First-principles data

With RPBE + transition-state theory with r2SCAN vibrations, we obtain for Al₃Ti (titanium trialuminide) (I4/mmm, tetragonal) (D0_22 structure, 0.2 at.% excess Ti) (remark: the same calculation in r2SCAN missed its lab check on diffusion in compounds) an activation energy for net-transport (non-tracer) diffusion of Ti in the basal plane at 300 °C of 2.79 eV, a log10 of the mass-transport (not tracer) diffusion coefficient of Ti in cm²/s at 100 °C in the basal plane of -41.0, a log10 of the mass-transport (not tracer) diffusion coefficient of Ti in cm²/s at 300 °C in the basal plane of -27.8 and a log10 of the mass-transport (not tracer) diffusion coefficient of Ti in cm²/s at 400 °C in the basal plane of -24.2.